{"formula": "monoclinic C3H5AuFN", "sg": "P21/m, no. 11", "xc": "r²SCAN+D3(BJ)", "remark": "doubtful", "mean electron mass [electron masses]": 1.68}
{"formula": "tetragonal Hg2ZrSb", "sg": "I-4m2, no. 119", "xc": "GGA-PBEsol", "remark": "without LO-TO splitting", "top optical phonon [cm⁻¹]": 141}
{"formula": "CoPtNi2Si4", "sg": "Pm", "case": "+1% uniaxial strain along [100]", "xc": "r²SCAN", "longest distance from Co to its first shell of neighbours [Å]": 2.770, "mean transverse strain [%]": -0.373}
{"formula": "monoclinic CoZr2Ge2", "sg": "C2/m, no. 12", "case": "at 20 GPa", "xc": "MACE-MPA-0 (machine-learned potential)", "volume [Å³ per atom]": 15.3}
{"formula": "trigonal ZnPb5SeTe5", "sg": "P3m1, no. 156", "xc": "GGA-PBEsol", "remark": "doubtful: the gap is so narrow that the bands may be inverted", "hole mass (harmonic mean over directions) [m_e]": 0.214}
{"formula": "KBaP", "sg": "F-43m", "xc": "LDA", "lowest optical phonon at the zone centre (negative if imaginary) [cm⁻¹]": 118.1, "birefringence (extraordinary less ordinary index)": 0.000}
{"formula": "cubic SiC2N4", "sg": "Pn-3m, no. 224", "xc": "evGW@r²SCAN", "remark": "doubtful: the step to a band edge, which was taken from another method's bands, may not hold here", "computed band gap [eV]": 7.01}
{"formula": "tetragonal Au2La3", "sg": "I4/mmm, no. 139", "xc": "HSE", "remark": "doubtful: it relaxed to a cell whose proportions differ from the given one's by over 8%", "volume [Å³ per atom]": 29.7}
{"formula": "Si2Se3", "sg": "P-31m", "xc": "r²SCAN+rVV10", "energy of formation [eV per atom]": -0.26}
{"formula": "hexagonal Mg3Ni2Y", "sg": "P6/mmm, no. 191", "xc": "GGA-PBEsol", "computed band gap [eV]": 0.00}
{"formula": "monoclinic AuNaCl4", "sg": "P21/c, no. 14", "xc": "PET-OMAD-S+D3(BJ) (machine-learned potential)", "bulk modulus [GPa]": 18}
{"formula": "cubic Pt2Mg", "sg": "Fd-3m, no. 227", "xc": "SCAN+rVV10", "volume [Å³ per atom]": 16.4}
{"formula": "monoclinic VMgO2", "sg": "C2/m, no. 12", "xc": "MS-PBEl", "energy of formation [eV per atom]": -2.33}
{"formula": "Zr2V2PtSe10", "sg": "P3m1", "xc": "r²SCAN+rVV10", "density of states within about 0.4 eV of the Fermi level [states/eV per atom]": 0.387, "spin polarisation near the Fermi level [%]": 66.89, "largest spin moment on one atom [μB]": 1.569}
{"formula": "triclinic Ga2HgTe2Se2", "sg": "P1, no. 1", "xc": "HSE03", "mean electron mass [electron masses]": 0.13}
{"formula": "orthorhombic Ca3SiO", "sg": "Imma, no. 74", "case": "-1% uniaxial strain along [100]", "xc": "HSE", "longest distance from Si to its first shell of neighbours [Å]": 3.597, "mean transverse strain [%]": 0.174}
{"formula": "high-pressure clinoenstatite (MgSiO3)", "sg": "C2/c", "case": "+1% biaxial strain in the (100) plane", "xc": "GGA-PBEsol", "remark": "doubtful", "hole mass (harmonic mean over directions) [m_e]": 2.697}
{"formula": "NaCl-type RbH", "xc": "WC", "shear modulus (Hill average) [GPa]": 7.86, "elastic constant C12 [GPa]": 3.24, "elastic constant C44 [GPa]": 6.32, "Poisson's ratio (Hill average)": 0.200}
{"formula": "orthorhombic SiCoGe", "sg": "Pnma, no. 62", "case": "-1% uniaxial strain along [010]", "xc": "N12", "volume [Å³ per atom]": 13.3}
{"formula": "tetragonal InAg4Mn3", "sg": "I4/mmm, no. 139", "xc": "r²SCAN", "remark": "not the ground state", "density of states within about 0.2 eV of the Fermi level [states/eV per atom]": 0.415, "spin polarisation near the Fermi level [%]": -35.60, "largest spin moment on one atom [μB]": 4.063}
{"formula": "hexagonal PuI3", "sg": "P63/m, no. 176", "xc": "LDA+U", "largest spin moment on one atom [μB]": 5.239}
{"formula": "monoclinic MoTi2Zr2C4", "sg": "Cm, no. 8", "xc": "r²SCAN", "density of states within about 0.2 eV of the Fermi level [states/eV per atom]": 0.428}
{"formula": "Pd2Au3AgIn3", "sg": "P-62m", "case": "at 10 GPa", "xc": "r²SCAN", "change in volume [%]": -6.650}
{"formula": "orthorhombic LuSeCl", "sg": "Pmmn, no. 59", "xc": "PET-OMat-S+D3(BJ) (machine-learned potential)", "shear modulus (Hill average) [GPa]": 16.96, "Young's modulus (Hill average) [GPa]": 42.91, "Poisson's ratio (Hill average)": 0.265}